First-principles data

We ran PBE0-D3(BJ)//ωB97X-D3(BJ) on the gas-phase reaction MoH2Cp2 + Si(OCH3)(OSiH3)3 → MoH2(CH3O)Cp + Si(OSiH3)3(cyclo[CHCHCHCHCH]) (second reactant: a molecular model of a methoxy group; surface modeled: silica) (remark: not checked against measurements) and found that its ΔH_rxn at 298 K is 226.1 kJ/mol.